At the RPBE + a Boltzmann size-effect model level, half-Heusler NiZnSb (orientation-averaged, single crystal, diffuse surface scattering (p = 0)) (remark: not checked against measurements; its bulk resistivity comes from a calculation that missed its lab check) shows a thin-film resistivity at 295 K and 5 nm thickness of 20.2 μΩ cm, a thin-film resistivity at 295 K and 10 nm thickness of 15.3 μΩ cm, a thin-film resistivity at 295 K and 20 nm thickness of 12.7 μΩ cm and a thin-film resistivity at 295 K and 50 nm thickness of 11.1 μΩ cm.